First-principles data

According to r²SCAN, Ru4TaZr3 in Pmmm, orthorhombic has a states at Fermi level with spin-orbit coupling of 0.48 per eV per atom and a cohesive energy with spin-orbit coupling of 6.71 eV/atom. According to r²SCAN+rVV10, La6BiSb3As2 in C2/m has a states at Fermi level with spin-orbit coupling of 0.10 per eV per atom.